{"formula": "CoCuSi2(010)", "sg": "Pmn21", "case": "10.4 Å film", "xc": "DFT (LDA)", "remark": "doubtful: it includes the strain energy of another functional's geometry", "E_surf [J/m^2]": 2.18}
{"formula": "PbCdSnTe3(11-20)", "sg": "P3m1", "case": "4.4 Å film", "xc": "PET-MAD-S 1.6 (machine-learned potential)", "E_surf [J/m^2]": 0.14}
{"formula": "scheelite SrWO4(001)", "case": "11.8 Å film", "xc": "DFT (LDA)", "E_surf [J/m^2]": 0.67}
{"formula": "CdPbSeTe(11-20)", "sg": "P3m1", "case": "11.6 Å film", "xc": "PET-OMAD-S+D3(BJ) (machine-learned potential)", "E_surf [J/m^2]": 0.35}